DFT results

PBEsol+DMFT run on SrTi2N3 [Immm] finished: max. long-lived d moment (PM state) = 0.096 μB, maximum equal-time d-shell moment = 1.383 μB, effective mass enhancement = 1.145
PBEsol+DMFT run on LaNiPdAs2 [I-4m2], +1.5% biaxial strain in the (110) plane, other dimensions held finished: max. long-lived d moment (PM state) = 0.061 μB, maximum equal-time d-shell moment = 0.977 μB, effective mass enhancement = 1.198
PBEsol+DMFT run on LaScNi2Al2 [P-3m1] finished: max. long-lived d moment (PM state) = 0.061 μB, maximum equal-time d-shell moment = 1.012 μB, effective mass enhancement = 1.097
PBEsol+DMFT run on HfNi5 [F-43m] finished: max. long-lived d moment (PM state) = 0.358 μB, maximum equal-time d-shell moment = 1.033 μB, effective mass enhancement = 1.805
PBEsol+DMFT run on Y3Ni2Au [P4/mmm] finished: max. long-lived d moment (PM state) = 0.063 μB, maximum equal-time d-shell moment = 1.008 μB, effective mass enhancement = 1.133
PBEsol+DMFT run on Mn2FeZn [P4/mmm] finished: max. long-lived d moment (PM state) = 2.541 μB, maximum equal-time d-shell moment = 2.991 μB
PBEsol+DMFT run on MoTiSi3C5 [P3m1] finished: max. long-lived d moment (PM state) = 0.180 μB, maximum equal-time d-shell moment = 1.759 μB, effective mass enhancement = 1.110
PBEsol+DMFT run on Ti3Sn [Pm-3n] finished: max. long-lived d moment (PM state) = 0.338 μB, maximum equal-time d-shell moment = 1.699 μB, effective mass enhancement = 1.345
PBEsol+DMFT run on Y2MoAl3 [R-3m] finished: max. long-lived d moment (PM state) = 0.281 μB, maximum equal-time d-shell moment = 1.838 μB, effective mass enhancement = 1.099
PBEsol+DMFT run on TiIrCoAl [F-43m] finished: max. long-lived d moment (PM state) = 0.709 μB, maximum equal-time d-shell moment = 1.544 μB, effective mass enhancement = 2.210
PBEsol+DMFT run on L21 MnPd2In, -1.5% biaxial strain in the (001) plane finished: max. long-lived d moment (PM state) = 4.008 μB, maximum equal-time d-shell moment = 4.086 μB
PBEsol+DMFT run on NaTlFe2Se4 [C2], on the lattice of NaTlFe2S4 finished: max. long-lived d moment (PM state) = 3.318 μB, maximum equal-time d-shell moment = 3.492 μB